Calculated properties

Pt1 S3 Se3 Sn2 in Cm, #8 by rVV10 (remark: doubtful) → average electron effective mass 0.62 mₑ
Bi1 Cl4 Tl1 in Cmmm, #65 by PET-MAD-S 1.6 (machine-learned potential) → V/N 35.8 A^3/atom
(11-20) Cr1 Fe2 Ni1 Ti4 surface in R3m, #160, film 8.5 angstroms in thickness by r²SCAN+rVV10 (remark: doubtful) → vacuum work function 4.57 eV
A-type Y2O3, nitrogen on the oxygen site (6-fold site), x_N = 11.1% by DFT (PBEsol) → net spin magnetic moment per cell 1 μ_B, maximum site-projected spin moment 0.687 μ_B
BaSrTi2O6 in Imm2, neutral Ti vacancy, 30-atom cell by DFT (PBE) → average nearest-neighbor outward relaxation at the defect site 0.168 Å, max. displacement of host atoms 0.259 Å
As1 B2 Sb1 in P-4m2, #115 by r²SCAN+D3(BJ) → polycrystalline shear modulus in the Voigt-Reuss-Hill approximation 110.3 GPa, polycrystalline Young's modulus (Hill) 254.7 GPa, alloy formation enthalpy from the F-43m parent compounds BSb and BAs 70.16 meV/atom, VRH Poisson's ratio 0.154, polycrystalline longitudinal elastic wave velocity vl 6.833 km s⁻¹, transverse wave speed cT in a polycrystalline solid 4.368 km s⁻¹
CuGaPCl in R3m by DFT (PBE) (remark: without LO-TO splitting) → highest phonon wavenumber at q = 0 (without LO–TO splitting) 385 cm⁻¹
TiIrO4 in Cmmm, (010) surface, 9.8 Å film by DFT (PBE) → mean distance to the closest neighbouring atom 1.946 Å, extent of the slab's atomic coordinates along the surface normal 9.071 Å, min. internuclear distance 1.829 Å
(110) Au4 Ti1 surface in I4/m, #87, film 9.1 angstroms in thickness by WC → electronic DOS in a window of about ±0.2 eV centered on the Fermi energy 0.758 states/eV per atom
K1 Na1 Se1 in F-43m, #216, phosphorus on the selenium site, 1 in every 8 substituted by r²SCAN+D3(BJ) → net spin magnetic moment per cell 1 μ_B, maximum site-projected spin moment 0.613 μ_B
(10-11) rhombohedral Bi surface, film 18.9 angstroms in thickness by optB86b-vdW (remark: doubtful: it includes the strain energy of another functional's geometry) → surface formation energy 0.54 J/m^2; vs observed: Bi (phase not stated): mean surface energy 0.55 J/m² (523 K, approximate value)
Ba2 Ca1 Hf2 O9 Zr1 in Amm2, #38 by DFT-LDA (remark: doubtful: it includes the strain energy of another functional's geometry) → formation energy per atom -3.66 eV atom⁻¹
Bi2 Te3 in R-3m, #166, sheet, layer count 1 by r²SCAN+D3(BJ) → VBM depth below vacuum 5.58 eV; vs observed: Bi2 Te3 (R-3m): ionisation energy 5.3 eV (photoemission threshold)
NiO in Fm-3m, (001) surface, 6.3 Å film by DFT (PBE) (remark: not the ground state) → surface formation energy 0.63 J/m^2
(11-20) Al1 C1 Nb1 Ti1 surface in P-6m2, #187, film 4.6 angstroms in thickness by r2SCAN meta-GGA (remark: doubtful: it includes the strain energy of another functional's geometry) → surface formation energy 2.63 J/m^2
(100) Ni1 Pd1 Si2 surface in Pmn2_1, #31, film 5.1 angstroms in thickness by DFT (PBEsol) → calculated energy band gap 0.00 eV